Calculated properties

Formula  Symmetry  System  Theory  Remark  Result
(11-20)-oriented trigonal F<sub>6</sub>PdSrZn surface  P312  terminated by F over F and F  r2SCAN  -  calculated E<sub>g</sub>(surface) 1.77 eV
orthorhombic Be<sub>2</sub>CdSe<sub>3</sub>  Fdd2  Li at the Cd position (Li<sub>Cd</sub>)  r2SCAN with HSE06 band edges  further charges may be stable  acceptor ionization energy (0/-) 0.32 eV; charge-state transition level (0/-) under the CBM 3.02 eV
monoclinic HfO2  P21/c  Ca on Hf's site next to interstitial F  HSE06  Ca_Hf–F_i can rearrange into a lower defect  metastable charge-state transition level (2-/3-) referenced to the VBM 1.92 eV; metastable charge-state transition level (2-/3-) under the CBM 3.77 eV
monoclinic zirconium oxide  -  Au at the Zr position (Au<sub>Zr</sub>)  DD-RSH-CAM  -  300 K emission peak width (FWHM) for capture of a VBM hole by the -2 charge state 0.76 eV
(010)-oriented monoclinic F<sub>6</sub>SnZr surface  P2/c  terminated by Sn over 2 F  r2SCAN+rVV10  -  calculated E<sub>g</sub>(surface) 4.25 eV
Zn<sub>0.286</sub>Mg<sub>0.714</sub>V<sub>2</sub>O<sub>6</sub>  C2/m  disordered solid solution  HSE06  -  calculated band-gap energy 4.04 eV
(110)-oriented tetragonal B<sub>2</sub>Ta<sub>3</sub> surface  P4/mbm  terminated by B over Ta<sub>2</sub>B<sub>2</sub>  r2SCAN  -  electron work function 4.88 eV
Sr5Ta5O17  Pnnm  (110) surface, ending in O (out of SrO) over O, O, O, Ta2O2 and 2 Sr  r2SCAN  -  electron work function 4.69 eV
hexagonal BBaFO<sub>3</sub>Zn  P-6  Al at the Zn position (Al<sub>Zn</sub>)  HSE06  -  charge-state transition level (+/-) referenced to the VBM 5.01 eV; charge-state transition level (+/-) under the CBM 0.46 eV
trigonal GeO<sub>6</sub>SrTe  P312  Cr at the Te position (Cr<sub>Te</sub>)  HSE06  further charges may be stable  charge-state transition level (2+/+) referenced to the VBM 0.72 eV; charge-state transition level (2+/+) under the CBM 4.41 eV; charge-state transition level (+/0) referenced to the VBM 1.14 eV; donor ionization energy (+/0) 3.99 eV; acceptor ionization energy (0/-) 1.94 eV; charge-state transition level (0/-) under the CBM 3.19 eV
C40 niobium disilicide  -  dilute limit of Ni doping  r2SCAN  it replaces Si; with a chemical potential of -0.3 eV for the replaced atom  solution energy referenced to the solute's elemental chemical potential 0.75 eV
Si<sub>0.075</sub>Hf<sub>0.925</sub>O<sub>2</sub>  P2<sub>1</sub>/c  disordered solid solution  r2SCAN  -  V/N 11.4 Å3/atom
monoclinic C<sub>5</sub>H<sub>3</sub>ClCuNS  P2<sub>1</sub>/c  -  HSE06  -  calculated monolayer bandgap E<sub>g</sub> 2.31 eV
diamond cubic silicon  Fd-3m  Ga–C defect pair (Ga<sub>Si</sub>–C<sub>i</sub>)  HSE06  the host may rearrange around Ga_Si–C_i(+1); shallow levels aren't counted  max. stable charge state 1 e
M'-lutetium tantalate  P2/c  Ta vacancy defect (Vac<sub>Ta</sub>), at the chemical potential limit most favorable to the defect  r2SCAN with HSE06 band edges  further charges may be stable  defect formation energy ΔH<sub>D</sub>,q (q = -5, E<sub>F</sub> = E<sub>V</sub>) 18.87 eV
monoclinic InGaZnO<sub>4</sub> (IGZO)  P2/m  Ga–Si defect pair (Ga<sub>Zn</sub>–Si<sub>Ga</sub>), atomically ordered alloy  PBE0  -  E<sub>b</sub> for Ga<sub>Zn</sub><sup>+</sup> + Si<sub>Ga</sub><sup>+</sup> -> (Ga<sub>Zn</sub>–Si<sub>Ga</sub>)<sup>2+</sup> (positive means attraction) -0.27 eV
orthorhombic AsO<sub>2</sub> (arsenic dioxide)  Pnma  (100) surface plane, terminated by O (out of 3 O) over As, 2 O (out of 3 O) and As, from the bulk band edges  r2SCAN+rVV10  -  IP 9.41 eV
WS2  P63/mmc  Fe migration by the interstitial mechanism, bulk 2H, charge 0, unpaired electrons: 2  r2SCAN  -  migration energy barrier E<sub>m</sub> parallel to the (0 0 1) plane 0.71 eV
rhombohedral Sb<sub>2</sub>Se<sub>2</sub>Te  R-3m  Te vacancy defect (Vac<sub>Te</sub>)  r2SCAN+rVV10 with HSE06 band edges  further charges may be stable  charge-state transition level (2+/0) referenced to the VBM 0.35 eV; charge-state transition level (2+/0) under the CBM 0.38 eV
Lu3Al5O12  Ia-3d  interstitial Al  HSE06  further charges may be stable  charge-state transition level (3+/2+) referenced to the VBM 5.04 eV; charge-state transition level (3+/2+) under the CBM 1.60 eV; charge-state transition level (2+/+) referenced to the VBM 5.22 eV; charge-state transition level (2+/+) under the CBM 1.42 eV
orthorhombic Ca<sub>5</sub>Ga<sub>6</sub>O<sub>14</sub>  Cmc2<sub>1</sub>  F at the O position (F<sub>O</sub>), 8b (0.16 0.15 0.91), allowed μ<sub>i</sub> giving the lowest defect E<sub>form</sub>  r2SCAN with HSE06 band edges  -  energy of defect formation with the Fermi level at the gap centre -0.27 eV
rhombohedral HfS<sub>2</sub> (hafnium disulphide)  R-3m  neutral Hf vacancy defect (Vac<sub>Hf</sub>), Hf-rich regime  r2SCAN+rVV10  -  formation energy E<sub>f</sub> 8.31 eV
triclinic MoNb<sub>2</sub>O<sub>8</sub>  P1  Mo self-interstitial (Mo<sub>i</sub>), at the chemical potential limit most favorable to the defect  r2SCAN with HSE06 band edges  further charges may be stable  defect formation energy ΔH<sub>D</sub>,q (q = +6, E<sub>F</sub> = E<sub>V</sub>) -9.95 eV; defect formation energy ΔH<sub>D</sub>,q (q = +5, E<sub>F</sub> = E<sub>V</sub>) -8.26 eV; defect formation energy ΔH<sub>D</sub>,q (q = +4, E<sub>F</sub> = E<sub>V</sub>) -5.99 eV; defect formation energy ΔH<sub>D</sub>,q (q = +3, E<sub>F</sub> = E<sub>V</sub>) -3.16 eV
andalusite (Al<sub>2</sub>O<sub>5</sub>Si)  -  (101) surface plane, terminated by O over O and AlSi  r2SCAN  -  Δz of surface O (positive away from the slab center) 0.07 angstrom